{"compound": "gas-phase dissociation YH(OiPr)2 → YH(OiPr) + OiPr", "method": "PBE0-D3(BJ)//ωB97X-D3(BJ)", "remark": "not checked against measurements", "bond cleavage energy at 0 K [eV]": 4.77}
{"compound": "C (carbon)", "space_group": "#227", "system": "Ga_{C} center, +1 charge state, spin-1, near-C_3v symmetry", "method": "r²SCAN on HSE06 geometries", "remark": "such values missed their lab check; probably depends on the cell's size; not corrected for spin contamination", "DSS [MHz]": 1005, "unsigned ZFS E value (electron spin dipolar term only) [MHz]": 0.00}
{"compound": "bixbyite-structure In2O3(111) fluorinated to 3.4 F per nm²", "system": "reaction InI2* + F* + SiI4(g) → InI3* + SiFI3(g) at a top In atom (originally bonded to 3 O and 3 F), 1.78 nm² surface cell", "method": "r²SCAN+rVV10", "remark": "not checked against measurements; a state may be metastable", "ligand uptake energy (negative = exothermic) [eV]": -0.89}
{"compound": "the reaction CH3Br* → CH3* + Br* on Sc/Si-terminated ScSi(010) (axes c < a < b)", "method": "optB88-vdW//rev-vdW-DF2", "remark": "the same calculation in rev-vdW-DF2 missed its lab check", "forward barrier Ea,fwd, referenced to the adsorbed reactant [eV]": 0.05, "TS energy vs. gas-phase reactant [eV]": -0.73}
{"compound": "ordered Hf0.5Zr0.5O2", "space_group": "#7", "system": "nearest-neighbor F_{O}–Y_{Hf} pair, polar orthorhombic phase, Hf and Zr in alternate (001) planes, charge +1, spin 1/2, on the O site with 2 Hf and 1 Zr at a mean 2.11 Å, about C1 symmetry, nucleus: F with 1 Y at 2.20 Å, 1 Zr at 2.21 Å, 1 Hf at 2.23 Å and 1 O at 2.41 Å, part of the defect, 3.17 Å from the atom with the most spin", "method": "PBEsol on HSE06 geometries", "remark": "a lower, rearranged state exists; in a test radical the isotropic part was over 25% off the all-electron value", "Fermi contact hyperfine constant for ¹⁹F [MHz]": 0.77, "¹⁹F axial hyperfine parameter (A∥ − a_iso)/2 [MHz]": 1.29}
{"compound": "clean β-Ga2O3(010) surface", "system": "O atom (in CHO2; bonded to C, and to Ga of the surface; one of 2 alike) of reacted HCOOH (split into CHO2 (on Ga) and H (on O)), 0.73 nm⁻² coverage", "method": "PBEsol ΔSCF on r²SCAN+rVV10 geometries", "remark": "its lab check passed, but had no case like this; the surface is metastable, as it has a lower form; other products may be lower", "BE(O 1s) relative to E_vac of the surface prior to adsorption (single-line experimental calibration) [eV]": 538.91, "O 1s core-level shift with respect to the substrate line [eV]": 2.48}
{"compound": "gas-phase ligand exchange Rh(acac)(cod) + AlH(CH3)2 → RhH(cod) + Al(acac)(CH3)2", "system": "acac: acetylacetonate, cod: 1,5-cyclooctadiene", "method": "ωB97X-D3(BJ)", "entropy change of the reaction at 298 K and 1 bar [J/(mol K)]": 9.3, "zero-point energy correction to the reaction enthalpy [kJ mol⁻¹]": 2.8}
{"compound": "amorphous phase of In-Ga-Zn-O with 4:1:1 cation stoichiometry", "system": "O atom (bonded to 3 In and 1 Zn; 3.88 Å from the defect) at interstitial H (charge -1; as a hydroxyl; nearest metals In at 2.6 Å, In at 2.7 Å, In at 2.7 Å, In at 3.0 Å and In at 3.1 Å)", "method": "HSE06 on r²SCAN geometries", "remark": "such values missed their lab check; a learned potential made the glass; it may ionize in a larger cell; metals trap two of the electrons, and in HSE06 such forms are almost never as stable as charge +1", "¹⁷O quadrupolar coupling constant C_Q [MHz]": -2.42}